Simulation summary

Crystal & Symmetry & Case & Method & Remark & Result \\
\hline
ordered Hf$_{0.5}$Zr$_{0.5}$O$_2$ & Pc, no. 7 & Sc$_{Hf}$-V$_{O}$, O site, 2 Hf + 1 Zr neighbours at a mean 2.11 Å, net moment 0 μB at charge +1 and 1 μB at charge 0 & HISS & this method missed its lab check & (+/0) level relative to the valence band maximum 4.72 eV; (+/0) level's depth below the conduction band minimum 1.77 eV \\
bromellite (BeO) & - & F$_{O}$-F$_{O}$, most stable geometry for each charge state & hybrid DFT (HSE06) & not checked against measurements & (0/2−) level relative to the valence band maximum 8.24 eV; pressure derivative of the (0/-2) level position above the valence-band maximum 29 meV/GPa; ∂(E$_{CBM}$ − ε(0/-2))/∂P 21 meV/GPa \\
rutile (O$_2$Ti) & - & Cr$_{Ti}$, spin-polarized, total moment 0 μB at charge state +2 and 1 μB at charge state +1 & DD-r2SCAN & depends on the cell's size; the host itself traps this carrier about as well & (2+/+) level relative to the valence band maximum 0.53 eV; (2+/+) level's depth below the conduction band minimum 2.94 eV \\
β-Ga$_2$O$_3$ & - & S$_{O}$-V$_{Ga}$, mean bond lengths 1.84 Å to the 4 O neighbours of the Ga site and 1.87 Å to the 3 Ga neighbours of the O site, net magnetization 1 μB at charge +2 and 0 μB at charge +1, metastable configuration of charge +1 & hybrid DFT (HSE06) & it has rearranged away from the named sites; one charge is never the lowest (negative U); the same atoms are lower as another defect & (2+/+) level relative to the valence band maximum 2.98 eV; (2+/+) level's depth below the conduction band minimum 1.22 eV \\
wurtzite AlN & P63mc & Ge on Al's site next to a vacancy of N, net spin 0 μB at charge 0 and 1 μB at charge -1, in a metastable form at charge 0 & hybrid DFT (HSE06) & one charge is never the lowest (negative U) & (0/−) level relative to the valence band maximum 4.72 eV; (0/−) level's depth below the conduction band minimum 0.88 eV \\
alpha-quartz O$_2$Si & P3$_2$21, no. 154 & F$_{O}$-Mg$_{Si}$, spin-polarized, total moment 1 μB at charge state 0 and 0 μB at charge state -1 & hybrid DFT (HSE06) & - & (0/−) level relative to the valence band maximum 1.93 eV; (0/−) level's depth below the conduction band minimum 5.90 eV \\
hafnon (HfO$_4$Si) & - & Gd$_{Hf}$ & hybrid DFT (HSE06) & a lower state may be missing; the host's gap may be too narrow; not checked against measurements; 4f levels left out & (+/−) level relative to the valence band maximum 0.35 eV; (+/−) level's depth below the conduction band minimum 6.90 eV \\
rhombohedral AlLaO$_3$ & R-3c, no. 167 & N$_{O}$-V$_{O}$, most stable geometry for each charge state & DD-r2SCAN & not checked against measurements & (0/−) level relative to the valence band maximum 4.67 eV \\